{"formula": "anti-CdI2-type OTi₂", "sg": "P3̄m1, no. 164", "xc": "DFT (r2SCAN)", "density [g/cm³]": 5.11, "cohesive energy [eV/atom]": 6.05, "states at Fermi level [per eV per atom]": 0.31, "measured": "density 5 g/cm³ (hexagonal, X-ray density)"}
{"formula": "RbRhP", "sg": "P4/nmm", "xc": "vdW-DF3-opt2", "calculated band gap [eV]": 0.0}